GGA-PBEsol gives Ir₃Ru in P4/mmm a volume of 13.9 Å³/atom. r²SCAN+SOC gives Ca3AuSn2 in P4/mmm a formation energy of -0.73 eV per atom. AM05 gives HfZn2Si in P4/mmm a density of states within about 0.2 eV of the Fermi energy of 0.309 states/eV per atom and a mean carrier speed at the Fermi energy of 7.510 10⁵ m/s. MACE-MPA-0 (machine-learned potential) gives CaO₄Se in I4̄ (remark: doubtful: it relaxed to a cell whose proportions differ from the given one's by over 8%) a bulk modulus B0 of 12 GPa. AM05 predicts that Al₃Cu₃NbTi in P4mm has a volume of 14.4 Å³/atom. SevenNet-0 (machine-learned potential) gives ScRhPd2 in P4/mmm a formation energy of -0.77 eV per atom. rigid-ion Morse (force field) gives BaSiO3 in R-3m (-1.5% uniaxial strain along [1-100]) a strain energy per atom of 1.407 meV atom⁻¹ and a σ_uniaxial (tensile > 0) of -2.481 GPa. r²SCAN gives NiRuTa₂ in P4/mmm a volume of 14.9 Å³/atom. r²SCAN predicts that AsCuNaO₄ in I4̄ has a mass per unit volume of 3.878 g/cm3, an average nearest-neighbour interatomic distance of 1.819 Å, an a-axis lattice constant of 5.491 Å, a length of lattice vector c of 6.405 Å and an average distance from the Na site to its 4 nearest neighbors of 2.311 Å. DFT-LDA gives ordered Cd₀.₅Hg₀.₂₅Zn₀.₂₅S in P4̄m2 a formation energy of -0.60 eV per atom. HSE predicts that B₄FeMn₂Re in Pm has a net magnetic moment μ of 1.10 Bohr magnetons per atom. PBEsol+SOC predicts that Nb₂Pb in I4/mmm has a lowest zone-center optical phonon frequency (negative if imaginary) of 137.2 cm⁻¹. HSE predicts that TiWGe2Si2 in F222 has a density of states within about 0.2 eV of the Fermi energy of 0.212 states/eV per atom. GGA-PBEsol gives GaNb₅ in P2/m (-1.5% strain applied along the [100] axis) (remark: doubtful: it relaxed to a cell whose proportions differ from the given one's by over 8%) a volume of 17.0 Å³/atom. DD-r²SCANH+SOC gives BrHfI₅K₂ in I4mm a calculated smallest valence-to-conduction band gap at the same k-point of 3.747 eV. r²SCAN predicts that As₂Te₅ in Fdd2 (remark: doubtful: it relaxed to a cell whose proportions differ from the given one's by over 8%) has a calculated bandgap of 1.19 eV. HSE gives Ti2TaAl3 in P2/m a volume of 16.1 Å³/atom. GGA-PBEsol gives LaCu4Ga in Cmmm a lowest zone-center optical phonon frequency (negative if imaginary) of 71.07 cm⁻¹, an electron-phonon coupling constant λ of 0.389 and an electron mean free path (EMFP) at 300 K of 6.258 nm. GGA-PBEsol predicts that Al₄AsBi₃ in R3m has a second-order elastic constant C33 of 94.02 GPa, a second-order elastic constant C44 of 21.99 GPa, a ν_VRH of 0.280, a longitudinal wave speed cL in a polycrystal of 3.772 km s⁻¹, a S-wave velocity of the polycrystalline material of 2.084 km s⁻¹ and a Debye temperature (elastic) of 223.6 K. r²SCAN predicts that Ge₂Si₄Ti₂V in C222 has a density of states within about 0.2 eV of the Fermi energy of 0.330 states/eV per atom. rigid-ion Morse (force field) gives rock-salt CaO in Fm-3m (+3% shear strain between [110] and [001]) a strain energy per atom of 1.743 meV atom⁻¹ and a τ of 1.369 GPa. AM05+U predicts that Sc2BiO2 in I4/mmm has a density of states within about 0.2 eV of the Fermi energy of 0.114 states/eV per atom. r²SCAN gives Re2Al in I4/mmm a lowest zone-center optical phonon frequency (negative if imaginary) of 210.9 cm⁻¹, a phonon-limited basal-plane resistivity at 300 K of 13.03 uOhm cm, a c-axis resistivity due to electron-phonon scattering at 300 K of 21.95 uOhm cm, an electron-phonon coupling constant λ of 0.371 and an electron mean free path (EMFP) at 300 K of 10.30 nm. HSEsol predicts that Nd2BiO2 in I4/mmm has a density of states within about 0.2 eV of the Fermi energy of 0.782 states/eV per atom, a spin polarization near EF of 85.36 % and a maximum local spin moment of 3.002 μ_B. HSE gives NbTa₂ in P4/nmm a bulk modulus B0 of 198 GPa. GGA-PBEsol gives AlCo₆Hf₃In₂ in Immm a density of states within about 0.4 eV of the Fermi energy of 0.575 states/eV per atom, a spin polarization near EF of 27.32 %, a VRH shear modulus G of 88.13 GPa, a Hill Young's modulus EH of 226.9 GPa, a highest Gamma-point phonon wavenumber of the calculated cell of 311.9 cm⁻¹ and a maximum local spin moment of 0.603 μ_B. r²SCAN gives Ba5Te3SSe in Cm (+3.6% shear strain between [001] and [010]) a lowest zone-center optical phonon frequency (negative if imaginary) of 44.85 cm⁻¹. PBEsol+DMFT gives B₂Ti₂Zr in I4/mmm a largest persistent d-electron local moment in the paramagnet of 0.221 μ_B, a largest instantaneous d-electron local moment of 1.626 μ_B and a QP mass enhancement of 1.192. PET-OMat-S (machine-learned potential) predicts that ordered Ba₀.₅Sr₀.₅Sn₀.₅Ge₀.₅ in Amm2 (remark: without LO-TO splitting) has a top zone-centre optical mode of 163 cm⁻¹. DD-RSH-CAM gives 33R-SiC in R3m (+1.5% biaxial strain in the (0001) plane) (remark: doubtful: the result may have an error that comes from the set-up or the analysis) a calculated bandgap of 4.03 eV. Measurements on unstrained SiC (33R, R3m) find a band gap of 3.0 eV. GGA-PBEsol gives BCoNY in P4/nmm a formation energy of -1.20 eV per atom. evGW@r²SCAN predicts that Cl₆CsGeTl in P312 has a calculated bandgap of 4.16 eV.